First-principles data

Crystal, Space group, Case, Theory, Remark, Result
MoNa3O3F3, "R3, no. 146", -4.5% biaxial strain in the (0001) plane, r2SCAN, -, εs 5
PbZnCu2Se4, "I-4, no. 82", -, HISS, doubtful, theoretical minimum direct band gap 0.553 eV
PbSnGe2Te6, "P312, no. 149", +1% biaxial strain in the (0001) plane, r²SCAN+rVV10, -, softest optical mode frequency at q = 0 (negative if unstable) 25.06 1/cm
CoNiGe2Si2, "R3m, no. 160", -, PBEsol, -, average volume per atom 14 Å3/atom
Sn3CdO4, "Pmm2, no. 25", -, optB88-vdW, doubtful: it includes the strain energy of another functional's geometry, formation enthalpy -1.4 eV per atom
Li3K2I5, "C2/m, no. 12", -, HSE06, -, shortest Li–neighbor distance in the first coordination shell 2.734 Å; maximum first-shell bond length around lithium 3.101 Å
Ga3In4P7, "R3m, no. 160", -, PBEsol, -, C13 39.82 GPa; C33 145.8 GPa; C44 33.56 GPa; Poisson's ratio νH in the Hill approximation 0.275; empirically estimated Vickers hardness 5.767 GPa; longitudinal wave velocity of the polycrystalline aggregate 5.207 km/s
AgPbO2, "P4/mmm, no. 123", -, PBEsol, -, K0 111 GPa
Sn4CdO5, "I-4m2, no. 119", on the lattice of CdZn4O5, LDA, -, "near-Fermi-level density of states (DOS, window half-width ≈ 0.2 eV) 0.208 states/eV per atom"
T′-phase CuLa2O4, -, "+2% biaxial strain in the (001) plane, other dimensions held", r2SCAN, -, electron-phonon resistivity at 300 K 56 μΩ·cm
Zn2PN3, "Cmc21, no. 36", "+2% biaxial strain in the (010) plane, other dimensions held", r2SCAN, -, mean nearest-neighbour (NN) spacing 1.771 Å; shortest N–neighbor distance in the first coordination shell 1.625 Å; maximum first-shell bond length around nitrogen 1.749 Å
GaSc2N3, "I4/mmm, no. 139", -1% biaxial strain in the (001) plane, mBJ, -, theoretical bandgap energy 1.4 eV
K3YLu2Te6, C2/m, -, HSE06, -, harmonic mean of the directional hole effective masses 0.329 m_e; shear modulus (VRH average) 18.85 GPa; VRH-averaged elastic modulus E 46.72 GPa; frequency of the highest optical mode at Γ in the computed cell 166.5 1/cm; mixing energy relative to KLuTe2 and KYTe2 in the R-3m structure 0.412 meV/atom; Poisson's ratio νH in the Hill approximation 0.239
Bi2Au3Rb2Cs, "R-3m, no. 166", -, r2SCAN, -, "ρ_calc 7.673 g/cm³; mean nearest-neighbour (NN) spacing 3.122 Å; a-axis length 6.630 Å; cell length c 22.39 Å; ⟨dNN⟩ (Bi site, 3-fold coordination) 2.753 Å"
ZnCuAgSc, "F-43m, no. 216", -, HSEsol, -, C44 40.58 GPa; Poisson's ratio νH in the Hill approximation 0.384; longitudinal wave velocity of the polycrystalline aggregate 4.325 km/s; polycrystalline shear wave velocity 1.879 km/s; Debye temperature ΘD from the average sound velocity 251.5 K
Sn4Pt2Pd, "Cm, no. 8", -, MACE-MPA-0 (machine-learned potential), -, shear modulus (VRH average) 28.39 GPa; VRH-averaged elastic modulus E 77.44 GPa; frequency of the highest optical mode at Γ in the computed cell 180.7 1/cm; mixing energy relative to Pd3Sn4 and Pt3Sn4 in the C2/m structure -7.918 meV/atom; Poisson's ratio νH in the Hill approximation 0.364; longitudinal wave velocity of the polycrystalline aggregate 3.498 km/s
InPt2Zn, "Pmm2, no. 25", +0.5% biaxial strain in the (010) plane, r²SCAN+SOC, -, "near-Fermi-level density of states (DOS, window half-width ≈ 0.2 eV) 0.265 states/eV per atom; ⟨vF⟩ 10.44 10⁵ m/s; energy difference ΔE with respect to the unstrained lattice 0.605 meV/atom; mean in-plane normal stress in the tension-positive convention 1.114 GPa"
WTa2SiC4, "P3m1, no. 156", +1.6% biaxial strain in the (0001) plane, PBEsol, -, "near-Fermi-level density of states (DOS, window half-width ≈ 0.2 eV) 0.510 states/eV per atom; energy difference ΔE with respect to the unstrained lattice 6.234 meV/atom; mean in-plane normal stress in the tension-positive convention 4.574 GPa"
ZnCd3SeTe3, "Cm, no. 8", -, MACE-MPA-0 (machine-learned potential), -, K0 38 GPa
La2Al2S, R-3m, -, HSE06, -, "near-Fermi-level density of states (DOS, window half-width ≈ 0.2 eV) 0.298 states/eV per atom; shear modulus (VRH average) 49.25 GPa; VRH-averaged elastic modulus E 119.5 GPa; C11 154.2 GPa; C12 39.64 GPa; C13 41.54 GPa"
AuPt5, "P4/mmm, no. 123", "+2.4% biaxial strain in the (001) plane, other dimensions held", r2SCAN, -, softest optical mode frequency at q = 0 (negative if unstable) 35.75 1/cm
ZnAlInO4, Imma, -, r2SCAN, -, ρ_calc 5.816 g/cm³; mean nearest-neighbour (NN) spacing 1.970 Å; a-axis length 5.903 Å; unit-cell parameter b 6.120 Å; cell length c 8.571 Å; average distance from Al to its 6 nearest neighbors 1.956 Å
AlMn, "P4/mmm, no. 123", -, PBEsol+SOC, -, net spin moment 0.9 μ_B/atom
YLa3As4, "Cmmm, no. 65", -, HSE06, -, Debye temperature ΘD from the average sound velocity 306.4 K
Cd2Na4S2TeSe, "Cm, no. 8", -, HSE06, doubtful: it includes the strain energy of another functional's geometry, mixing energy relative to Na2CdSTe and Na2CdSSe in the P3m1 structure 2.829 meV/atom
SnHf2S3Se3, "P3m1, no. 156", -, r2SCAN, -, theoretical bandgap energy 0.5 eV
Au10InSn, C2/m, -, r2SCAN, -, "⟨dNN⟩ (Au site, 12-fold coordination) 2.957 Å"
Rb2Mg2SbBi, P4mm, -, r²SCAN+rVV10, doubtful: it includes the strain energy of another functional's geometry, formation enthalpy -0.7 eV per atom
Se, "C2/m, no. 12", at 2 GPa, rVV10, -, softest optical mode frequency at q = 0 (negative if unstable) 23.18 1/cm
Ga2AlInAs4, "Amm2, no. 38", -, WC, -, average volume per atom 24 Å3/atom
AuCuPd2, "P4/mmm, no. 123", -, HSE06, doubtful: it relaxed to a cell whose proportions differ from the given one's by over 8%; without LO-TO splitting, top zone-centre optical mode 203 1/cm
Mg2CaNSb, "P4/mmm, no. 123", -, r2SCAN, -, average volume per atom 19 Å3/atom